DFT results

crystal; space group; case; functional; remark; highest phonon wavenumber at q = 0 (without LO–TO splitting) [cm^-1]
barium lead magnesium oxide BaPb2MgO; P4/mmm; -; hybrid DFT (HSE06); without LO-TO splitting; 330
Zn2ScPd2 intermetallic; C2/m; -; DFT-PBEsol; without LO-TO splitting; 233
GaSbSe4; P-42c; in the unit cell of GaPSe4; PET-OMat-S+D3(BJ) (machine-learned potential); "doubtful: it relaxed to a cell whose proportions differ from the given one's by over 8%; without LO-TO splitting"; 299
InGaNAs; P3m1; -; MACE-MPA-0 (machine-learned potential); without LO-TO splitting; 539
SiF4 (tetrafluorosilane); I-43m; pressure: 8 GPa; r2SCAN+D3(BJ); without LO-TO splitting; 992
lithium zirconium sulfide Li4ZrS4; I-42m; -; hybrid DFT (HSE06); without LO-TO splitting; 461
Sc2HfAg intermetallic; P4/mmm; -; DFT (r2SCAN); without LO-TO splitting; 186
ZnAsSe2S; P-1; -; HSE06+D3(BJ); without LO-TO splitting; 429
copper silver chloride Cu3AgCl4; I-42m; (001) biaxial strain, ε = -1.6%; DFT-PBEsol; without LO-TO splitting; 254
MgSc2Sn; P4/mmm; -; hybrid DFT (HSE06); without LO-TO splitting; 280
AuIn2SbTe2; I-4m2; -; DFT (r2SCAN); without LO-TO splitting; 174
manganese nickel molybdenum oxide Mn2NiMoO6; R3; -; MACE-MPA-0 (machine-learned potential); without LO-TO splitting; 590